At the r2SCAN+rVV10 with HSE06 band edges level, Al3Sc(111) on AlF3(10−10) (rhombohedral trifluoride structure) shows an electron barrier of 3.14 eV.
According to r2SCAN+rVV10 with HSE06 band edges, monolayer GaSe on CoSi2(110) (remark: this method failed a lab check: a barrier's change between two contacts, against spectra) has an electron barrier of 0.992 eV and a hole barrier of 1.996 eV.
At the r2SCAN with HSE06 band edges level, TiSi on Si(001) (remark: this method failed its lab check) shows an electron barrier of 0.47 eV and a hole barrier of 0.65 eV.
At the r2SCAN with HSE06 band edges level, a Cu/In<sub>2</sub>AsP(110) Schottky junction (remark: this method failed a lab check: a barrier's change between two contacts on one III–V crystal; this method failed a lab check: a barrier's change between two nitrides or other such compounds on Si or Ge) shows an electron barrier of -0.14 eV and a hole barrier of 0.89 eV.
At the r2SCAN+rVV10 with HSE06 band edges level, a film of Fm-3m PaN(100) on Pnma Sr<sub>3</sub>GeO(010) (remark: this method failed a lab check: a barrier's change between two metals on one substrate) shows an electron barrier of 0.59 eV and a hole barrier of 0.06 eV.
According to r2SCAN with hybrid band edges, the a-Al<sub>2</sub>Si<sub>2</sub>O<sub>7</sub>/InP insulator-semiconductor interface (remark: a learned potential made the glass; this method failed its lab check) has an electron barrier of 4.414 eV and a hole barrier of 2.811 eV.
At the r2SCAN+rVV10 with HSE06 band edges level, P6/mmm La10Si8O3(10-10) on R-3m BaTiF6(01-12) (remark: this method failed a lab check: a barrier's change between two metals on one substrate) shows an electron barrier of 0.42 eV and a hole barrier of 6.22 eV.
At the r2SCAN+rVV10 with HSE06 band edges level, monolayer α-In2Se3 (octahedral In down) on Cr(110) (remark: the sheet didn't stay whole; this method failed a lab check: a barrier's change between two contacts, against spectra) shows an electron barrier of 0.455 eV and a hole barrier of 1.083 eV.
According to r2SCAN+rVV10 with HSE06 band edges, the Ti<sub>3</sub>C<sub>2</sub>Cl<sub>2</sub>–single-layer WS<sub>2</sub> interface (remark: this method failed a lab check: a barrier's change between two contacts, against spectra) has an electron barrier of 0.835 eV and a hole barrier of 1.231 eV.
According to r2SCAN+rVV10 with HSE06 band edges, a film of Im-3m Ta(110) on F-43m GaN(110) (remark: this method failed a lab check: a barrier's change between two metals on one substrate) has an electron barrier of 0.37 eV and a hole barrier of 2.64 eV.
According to r2SCAN+rVV10 with HSE06 band edges, Ir(111) on a CaF<sub>2</sub>(110) substrate has an electron barrier of 5.25 eV.
According to r2SCAN with HSE06 band edges, an YRh<sub>2</sub>/3C-SiC(110) Schottky junction (remark: this method failed its lab check) has an electron barrier of 0.65 eV and a hole barrier of 1.57 eV.
According to r2SCAN with HSE06 band edges, a ReB<sub>2</sub>/F-terminated diamond(110) Schottky junction (remark: this method failed its lab check) has an electron barrier of 0.79 eV and a hole barrier of 4.51 eV.
According to r2SCAN+rVV10 with HSE06 band edges, Pmmn Cu3Sn(100) on I-42d AgInSe2(101) (remark: this method failed a lab check: a barrier's change between two metals on one substrate) has an electron barrier of -0.18 eV and a hole barrier of 1.06 eV.
According to r2SCAN+rVV10 with HSE06 band edges, P63/mmc Zr(0001) on Fm-3m GeTe(111) (remark: this method failed a lab check: a barrier's change between two metals on one substrate) has an electron barrier of 0.04 eV and a hole barrier of 0.24 eV.
According to r2SCAN+rVV10 with HSE06 band edges, TiN(001) on YAlO3(001) (orthorhombic perovskite structure) has an electron barrier of 2.77 eV.
According to r2SCAN+rVV10 with HSE06 band edges, a film of P-6m2 ZrTe(11-20) on Pnma SrIn<sub>2</sub>O<sub>4</sub>(100) (remark: this method failed a lab check: a barrier's change between two metals on one substrate) has an electron barrier of -0.11 eV and a hole barrier of 3.59 eV.
At the r2SCAN with HSE06 band edges level, a ScCu<sub>2</sub>Ga/Ga<sub>2</sub>AsP(110) Schottky junction (remark: this method failed its lab check) shows an electron barrier of 0.79 eV and a hole barrier of 1.02 eV.
According to r2SCAN with HSE06 band edges, a C<sub>49</sub>-TiSi<sub>2</sub>/α-Ga<sub>2</sub>O<sub>3</sub>(0001) Schottky junction (remark: this method failed its lab check) has an electron barrier of 0.43 eV and a hole barrier of 4.20 eV.
According to r2SCAN+rVV10 with HSE06 band edges, Fm-3m Fe3Al(110) on F-43m GaN(110) (remark: this method failed a lab check: a barrier's change between two metals on one substrate) has an electron barrier of 1.03 eV and a hole barrier of 1.98 eV.
At the r2SCAN+rVV10 with HSE06 band edges level, a film of P4<sub>2</sub>/mnm TaO<sub>2</sub>(100) on C2/c BiO<sub>2</sub>(100) (remark: this method failed a lab check: a barrier's change between two metals on one substrate) shows an electron barrier of 1.50 eV and a hole barrier of 0.81 eV.
At the r2SCAN with HSE06 band edges level, a VPt/GaP(001) Schottky junction (remark: this method failed its lab check) shows an electron barrier of 1.09 eV and a hole barrier of 1.14 eV.
At the r2SCAN+rVV10 with HSE06 band edges level, a film of Fm-3m HfN(100) on P4<sub>2</sub>/nmc Zn<sub>3</sub>P<sub>2</sub>(001) (remark: this method failed a lab check: a barrier's change between two metals on one substrate) shows an electron barrier of 1.01 eV and a hole barrier of 0.16 eV.
At the r2SCAN with HSE06 band edges level, an YTe/β-Ga<sub>2</sub>O<sub>3</sub>(001) Schottky junction (remark: this method failed its lab check) shows an electron barrier of 0.01 eV and a hole barrier of 4.18 eV.